DFT results

clean (110) surface of InP, reaction CBr4(g) → CBr3* + Br* (dissociative adsorption; CBr3 goes to the P atom and Br to the In atom) at two top atoms that surface each other across a trough (bare In and bare P), 1.47 nm² surface cell by r2SCAN+rVV10 (remark: other bonds change too) → ZPE correction to the reaction energy, separated reactants → product 0.00 eV
gas-phase dissociative ionization e⁻ + InMe(Me-amd) → InMe⁺ + Me-amd + 2 e⁻, Me-amd: N,N'-dimethylacetamidinato by B2GP-PLYP-D3(BJ)//ωB97X-D3(BJ) (remark: not checked against measurements) → 0 K thermochemical threshold energy 9.37 eV